Calculated properties

Calculations on cubic elpasolite Cs2NaFeF6 with BLYP yield a lowest optical phonon frequency at Γ (imaginary shown as negative) of 73.19 1/cm.
Calculations on Ta2Nb3C5 (space group R-3m) with PET-MAD-S 1.6 (machine-learned potential) yield a lowest optical phonon frequency at Γ (imaginary shown as negative) of 75.78 1/cm.